{"formula": "delafossite AgInO2", "sg": "R-3m", "case": "-1% uniaxial strain along [11-20]", "xc": "DFT-PBEsol", "strain energy Es [meV per atom]": 0.713, "uniaxial stress (+ tensile, − compressive) [GPa]": -1.343}
{"formula": "GaAl2P3", "sg": "I-4m2, no. 119", "case": "(001) biaxial strain, ε = +2%", "xc": "PET-MAD-S 1.6+D3(BJ) (machine-learned potential)", "strain energy Es [meV per atom]": 6.090, "direction-averaged in-plane stress σip (positive for tension) [GPa]": 2.367}
{"formula": "CaZn2P2", "sg": "P-3m1, no. 164", "case": "[11-20] axis strained uniaxially by +3%", "xc": "DFT-PBEsol", "strain energy Es [meV per atom]": 7.018, "uniaxial stress (+ tensile, − compressive) [GPa]": 3.985}
{"formula": "Cs2P2SO5", "sg": "Imm2, no. 44", "case": "(001) biaxial strain, ε = -2%", "xc": "DFT (LDA)", "strain energy Es [meV per atom]": 2.351, "direction-averaged in-plane stress σip (positive for tension) [GPa]": -0.892}
{"formula": "In4NPAs2", "sg": "P3m1", "case": "+3% biaxial strain in the (10-10) plane, other dimensions held", "xc": "DFT-HSE06", "strain energy Es [meV per atom]": 20.66, "direction-averaged in-plane stress σip (positive for tension) [GPa]": 4.230}
{"formula": "Cd2Sn2AsSb3", "sg": "C2", "case": "+3% uniaxial strain along [100]", "xc": "DFT-r2SCAN", "strain energy Es [meV per atom]": 4.262, "uniaxial stress (+ tensile, − compressive) [GPa]": 1.402}
{"formula": "zincblende BeS", "sg": "F-43m, no. 216", "case": "(110) biaxial strain, ε = -1%", "xc": "DFT-r2SCAN", "strain energy Es [meV per atom]": 2.065, "direction-averaged in-plane stress σip (positive for tension) [GPa]": -2.324}
{"formula": "Ga3AlPAs3", "sg": "R3m, no. 160", "case": "(11-20) biaxial strain, ε = -2.4%", "xc": "DFT-PBEsol", "strain energy Es [meV per atom]": 12.81, "direction-averaged in-plane stress σip (positive for tension) [GPa]": -3.947}
{"formula": "rhombohedral BaTiO3", "sg": "R3m", "case": "+1.5% uniaxial strain along [11-20]", "xc": "DFT-r2SCAN", "strain energy Es [meV per atom]": 1.040, "uniaxial stress (+ tensile, − compressive) [GPa]": 2.158}
{"formula": "MgZnSe2", "sg": "R-3m, no. 166", "case": "(0001) biaxial strain, ε = +2%", "xc": "PET-MAD-S 1.6 (machine-learned potential)", "strain energy Es [meV per atom]": 6.955, "direction-averaged in-plane stress σip (positive for tension) [GPa]": 2.755}
{"formula": "Mg2Zn2S3Se", "sg": "P3m1, no. 156", "case": "[11-20] axis strained uniaxially by +1%", "xc": "PET-OMat-S (machine-learned potential)", "strain energy Es [meV per atom]": 0.458, "uniaxial stress (+ tensile, − compressive) [GPa]": 0.634}
{"formula": "InGa5As3Sb3", "sg": "P3m1, no. 156", "case": "(0001) biaxial strain, ε = +1.6%", "xc": "PET-MAD-S 1.6 (machine-learned potential)", "strain energy Es [meV per atom]": 5.100, "direction-averaged in-plane stress σip (positive for tension) [GPa]": 1.859}
{"formula": "Mg2Pd3Sb", "sg": "P-3m1, no. 164", "case": "(0001) biaxial strain, ε = +1.2%", "xc": "OFR2", "remark": "doubtful", "strain energy Es [meV per atom]": 2.971}
{"formula": "scheelite-type CaWO4", "case": "applied [001]–[110] shear of +2.25%", "xc": "DFT-PBEsol", "strain energy Es [meV per atom]": 0.591, "shear component of the stress tensor [GPa]": 0.658}
{"formula": "CuAlSe2", "sg": "P42/m", "case": "+1.5% biaxial strain in the (001) plane", "xc": "r2SCAN+rVV10", "strain energy Es [meV per atom]": 1.291, "direction-averaged in-plane stress σip (positive for tension) [GPa]": 0.521}
{"formula": "RbAlPH", "sg": "P63mc, no. 186", "case": "(0001) biaxial strain, ε = +1.5%", "xc": "DFT-PBEsol", "strain energy Es [meV per atom]": 3.157, "direction-averaged in-plane stress σip (positive for tension) [GPa]": 1.554}